Computed values

| compound | case | method | remark | E$_{B}$(Zn 2p3/2) − E$_{B}$(substrate Zn 2p3/2) [eV] |
|---|---|---|---|---|
| clean a-InGaZnO$_{4}$ slab | surface Zn atom (bonded to 5 O; 3.0 Å below the adsorbate-free surface's top heavy atom) beside reacted AlEt3 (split into C4H10Al (on O) and C2H5 (on Ga)), surface coverage 0.86 nm⁻² | HSE06 ΔSCF on r2SCAN+rVV10 geometries | its lab check passed, but had no case like this; one small patch, and a learned potential made the glass; other products may be lower | 0.16 |
| ZnO(0001) (wurtzite, hydroxylated, 5.6 bridging OH/nm²) | surface Zn atom (bonded to 5 O; 1.1 Å below the adsorbate-free surface's top heavy atom; one of 2 alike) beside intact adsorbed aniline, surface coverage 0.92 nm⁻² | PBEsol ΔSCF on r2SCAN+rVV10 geometries | the slab has an unscreened polarization field; the slab's own field lowers the top's lines by roughly 0.2 eV against the substrate's; a bond of the surface opens | -0.08 |